{"compound": "MnCo2Fe3", "space_group": "P-3m1, no. 164", "method": "r2SCAN", "formation enthalpy [eV/atom]": -0.1}
{"compound": "SnBa2O2Te2", "space_group": "P21/m, no. 11", "method": "LAK", "computed energy band gap [eV]": 1.6}